Computed values

initially clean (10-10) facet of wurtzite-phase ZnO with HCl adsorbed to an areal density of 1.5 × 10¹⁴ cm⁻², surface unit cell of 1.34 nm² by HSE06//r2SCAN+rVV10 → vacuum level offset between the modified and unmodified surfaces (modified minus unmodified), referenced to the bulk-like region of the slab 0.89 eV
(111) surface of cubic bixbyite In2O3, initially clean, after substitution of 2 Br for each of 5.1 O atoms per nm², surface unit cell of 1.78 nm² by r2SCAN+rVV10 (remark: a rebuilt layer, which a real surface needn't reach) → vacuum level offset between the modified and unmodified surfaces (modified minus unmodified), referenced to the bulk-like region of the slab 1.77 eV
AlN(10-10), with one OH on each top Al and one H on each top N, after replacing 1.1 OH per nm² by F, 0.93 nm² cell by r2SCAN+rVV10 (remark: the starting surface has a lower form) → vacuum level offset between the modified and unmodified surfaces (modified minus unmodified), referenced to the bulk-like region of the slab 0.24 eV
initially pristine α-Al2O3(0001) with HBr adsorbed at 7.3 nm⁻², surface unit cell of 1.37 nm² by r2SCAN+rVV10 (remark: a rebuilt layer, which a real surface needn't reach) → vacuum level offset between the modified and unmodified surfaces (modified minus unmodified), referenced to the bulk-like region of the slab 2.35 eV
clean p(2×2)-reconstructed Si(100) surface with asymmetric (buckled) dimers after uptake of 1.7 HBr/nm², surface unit cell of 1.18 nm² by rev-vdW-DF2//r2SCAN+rVV10 (remark: r2SCAN+rVV10 missed its lab check on level shifts) → vacuum level offset between the modified and unmodified surfaces (modified minus unmodified), referenced to the bulk-like region of the slab 0.14 eV
Si0.5Ge0.5(100)-(2×1) with one H per dimer atom, after taking up 3.3 HCl per nm², surface unit cell of 1.23 nm² by HSE06//r2SCAN+rVV10 (remark: a rebuilt layer, which a real surface needn't reach; one random arrangement of the alloy; r2SCAN+rVV10 missed its lab check on level shifts) → vacuum level offset between the modified and unmodified surfaces (modified minus unmodified), referenced to the bulk-like region of the slab 0.50 eV
TiO2(101) (anatase, initially bare) after HF adsorption to a surface coverage of 3.4 per square nanometer, surface unit cell of 1.16 nm² by r2SCAN+rVV10 (remark: a rebuilt layer, which a real surface needn't reach) → vacuum level offset between the modified and unmodified surfaces (modified minus unmodified), referenced to the bulk-like region of the slab 0.15 eV
clean p(2×2)-reconstructed Ge(100) surface with asymmetric (buckled) dimers after uptake of 6.3 Br atoms/nm², surface unit cell of 1.28 nm² by RPBE//r2SCAN+rVV10 (remark: r2SCAN+rVV10 missed its lab check on level shifts) → vacuum level offset between the modified and unmodified surfaces (modified minus unmodified), referenced to the bulk-like region of the slab 1.06 eV
β-Si3N4(0001) with 6.0 OH and 6.0 NH per nm², after replacing 4.0 OH per nm² by Cl, 1.50 nm² cell by HSE06//r2SCAN+rVV10 (remark: the starting surface has a lower form) → vacuum level offset between the modified and unmodified surfaces (modified minus unmodified), referenced to the bulk-like region of the slab -0.16 eV
hydroxylated (0001) face of hexagonal-phase La2O3 in a rearranged configuration with OH, after adsorbing 6.7 molecules of HCl per square nanometer, surface unit cell of 1.20 nm² by HSE06//r2SCAN+rVV10 (remark: a rebuilt layer, which a real surface needn't reach) → vacuum level offset between the modified and unmodified surfaces (modified minus unmodified), referenced to the bulk-like region of the slab 1.64 eV
initially bare MgO(100), after adsorbing 11.4 HCl per nm², 1.41 nm² cell by rev-vdW-DF2//r2SCAN+rVV10 (remark: a rebuilt layer, which a real surface needn't reach) → vacuum level offset between the modified and unmodified surfaces (modified minus unmodified), referenced to the bulk-like region of the slab 2.79 eV
restructured pre-fluorinated monoclinic ZrO2(-111) carrying F, following adsorption of 4.5 HF molecules per nm², surface unit cell of 1.33 nm² by r2SCAN+rVV10 (remark: a rebuilt layer, which a real surface needn't reach) → vacuum level offset between the modified and unmodified surfaces (modified minus unmodified), referenced to the bulk-like region of the slab -0.27 eV
hydroxylated monoclinic HfO2(-111) surface bearing 2.3 terminal OH/nm² and 2.3 bridging OH/nm², after 0.8 OH/nm² were substituted by F, surface unit cell of 1.31 nm² by rev-vdW-DF2//r2SCAN+rVV10 → vacuum level offset between the modified and unmodified surfaces (modified minus unmodified), referenced to the bulk-like region of the slab -0.04 eV
α-cristobalite SiO2(101) with a single-silanol density of 4.9 nm⁻², after 4.9 nm⁻² of OH were swapped for F, surface unit cell of 1.63 nm² by rev-vdW-DF2//r2SCAN+rVV10 → vacuum level offset between the modified and unmodified surfaces (modified minus unmodified), referenced to the bulk-like region of the slab 1.05 eV
initially bare amorphous InGaZnO4, after replacing 0.9 O per nm² by 2 F each, 1.16 nm² cell by RPBE//r2SCAN+rVV10 (remark: one patch of a glass that a learned potential made) → vacuum level offset between the modified and unmodified surfaces (modified minus unmodified), referenced to the bulk-like region of the slab -0.36 eV
rearranged clean β-Ga2O3(010) following O → 2 Cl substitution at 0.7 sites/nm², surface unit cell of 1.37 nm² by r2SCAN+rVV10 (remark: a rebuilt layer, which a real surface needn't reach) → vacuum level offset between the modified and unmodified surfaces (modified minus unmodified), referenced to the bulk-like region of the slab -0.77 eV